Simulation summary

wurtzite gallium nitride, Li interstitial, q = +1, defect density 1×10²⁰ cm⁻³, without phonon-carrier scattering, orientational average by PBEsol (partly with r2SCAN force constants) + T-matrix and Boltzmann transport (remark: the same calculation in r2SCAN missed its lab check on dopants that give free carriers; the defect's scattering is probably a little low) => LTC at 300 K with the defect modelled as massless and altering only the interatomic force constants 154 W/(m K)
oxygen vacancy in amorphous mixed In–Zn oxide, metal ratio In:Zn = 2:1, sample mean by r2SCAN + transition-state theory (remark: a learned potential made the glass; not checked against measurements) => log10 defect diffusivity (cm²/s), 100 °C, E$_F$ at conduction band minimum, trapping at q = 0 -15.6, log10 defect diffusivity (cm²/s), 200 °C, E$_F$ at conduction band minimum, trapping at q = 0 -12.4, log10 defect diffusivity (cm²/s), 300 °C, E$_F$ at conduction band minimum, trapping at q = 0 -10.4, log10 defect diffusivity (cm²/s), 400 °C, E$_F$ at conduction band minimum, trapping at q = 0 -9.0
the reaction MoO2(NH2)Br* → MoO2Br* + NH2* on Mo/N-terminated β-Mo2N(001) by harmonic transition-state theory on r2SCAN+rVV10//rev-vdW-DF2 (remark: the same calculation in rev-vdW-DF2 missed its lab check on barriers) => log10 of the forward rate coefficient in s⁻¹ at 200 °C 3.4, log10 of the forward rate coefficient in s⁻¹ at 300 °C 5.1, log10 of the forward rate coefficient in s⁻¹ at 400 °C 6.4, log10 of the reverse rate constant in s⁻¹ at 300 °C, per site at unit coverages 12.1
two H trapped at one O vacancy in amorphous Ga–Zn–O with an Ga:Zn cation ratio of 1:1, site mean by HSE06 (relaxed in HSE06) + transition-state theory with r2SCAN prefactors (remark: a learned potential made the glass; not checked against measurements) => decimal logarithm of the per-second rate of the lowest-barrier step from two metal-bonded H to H$_2$ at 100 °C, charge 0 -5.0, decimal logarithm of the per-second rate of the lowest-barrier step from two metal-bonded H to H$_2$ at 250 °C, charge 0 0.3, decimal logarithm of the per-second rate of the lowest-barrier step from two metal-bonded H to H$_2$ at 400 °C, charge 0 3.3
the reaction NiCp(NO)(g) + 2 SiH3CH3(g) → NiSi2(s) + CpH(g) + 3/2 H2(g) + NO(g) + 2 CH4(g) by RPBE//rev-vdW-DF2 (remark: this method missed its lab check, putting depositions too far uphill) => ΔE$_{rxn}$ (electronic) -0.60 eV, reaction free energy ΔG(T = 200 °C, p$_i$ = 1 bar for each gas) -1.89 eV, reaction free energy ΔG(T = 300 °C, p$_i$ = 1 bar for each gas) -2.17 eV, reaction free energy ΔG(T = 400 °C, p$_i$ = 1 bar for each gas) -2.44 eV
orthorhombic antipolar HfO$_2$ (space group No. 61, Pbca) containing erbium on 12.5% of its cation sites and charge-balancing oxygen vacancies on 3.12% of its O sites, fully relaxed, single Hf$_{28}$Er$_4$O$_{62}$ SQS by DFT-LDA (remark: not checked against measurements) => shortest cell edge in the pseudocubic setting 4.994 Å, intermediate-length cell edge in the pseudocubic setting 5.058 Å, largest pseudocubic lattice parameter 5.192 Å
amorphous 2:3:1 indium-gallium-zinc oxide, O atom (bonded to 1 In, 1 Ga and 1 Zn; to 1 In and 2 Ga without the defect; 2.58 Å from the defect) at interstitial H (charge -1; as H on metal; nearest metals Ga at 1.6 Å, Zn at 1.7 Å, Ga at 2.5 Å, Ga at 3.0 Å and In at 3.0 Å) by LAK on r2SCAN geometries (remark: such values missed their lab check; a learned potential made the glass; usually not the lowest form at this charge; includes a lasting rearrangement of the glass; the sign means little, as η is near 1) => nuclear quadrupole coupling constant C_Q of ¹⁷O 3.83 MHz
gaseous GaMe(O2CH), name: (formato)(methyl)gallium by ωB97M-V//ωB97X-D3(BJ) => Ga 4p character of the orbital vacated on vertical ionization 34 %, Ga 4s character of the orbital vacated on vertical ionization 30 %, C 2p character of the orbital vacated on vertical ionization 17 %, O 2p character of the orbital vacated on vertical ionization 7 %, hole-orbital weight outside the occupied free-atom shells (vertical ionization) 6 %, rms radius of the hole orbital for vertical ionization 1.8 Å
the gas-phase dissociative ionization e⁻ + TaH2Cl3 → TaHCl3 + H⁺ + 2 e⁻ by r2SCAN-D4//ωB97X-D3(BJ) (remark: not checked against measurements) => 0 K thermochemical limit for the reaction 16.21 eV
polar o-Hf$_{0.5}$Zr$_{0.5}$O$_2$ with 6.25% of the cations replaced by La and 1.56% of the O sites left vacant as compensation, ε = +1% (biaxial), (001) film, Hf$_{15}$Zr$_{15}$La$_2$O$_{63}$ SQS supercell, uniform P reversal, oxygen moving across the cation planes via a Pbcm structure by r2SCAN+rVV10 => mean anion shift relative to the cation sublattice 0.712 Å, effective charge of an anion over its travel -2.06 e
reaction Ir(EtCp)* → Ir(cyclo[C(CHCH3)CHCHCHCH])* + H* on Si-terminated IrSi(011) (axes b < a < c) by rev-vdW-DF2 (remark: the barrier may be too low, as DFT didn't follow the whole path) => length of the breaking C-H bond in the transition state 1.66 Å, TS imaginary mode frequency with a frozen slab (absolute value) 495 cm-1, net QTAIM charge on the adsorbate in the transition state -0.71 e, ΔE$_{ZPE}$‡ for the forward reaction -0.17 eV
reaction Ti(N(CH3)2)4* → Ti(CH3NCH2)(N(CH3)2)3* + H* on Si-terminated C49-TiSi2(021) (axes a < c < b) by optB88-vdW//rev-vdW-DF2 (remark: the same calculation in rev-vdW-DF2 missed its lab check) => intrinsic activation energy of the surface step, from the adsorbed reactant 1.06 eV, transition-state energy referenced to the vapor-phase reactant -0.75 eV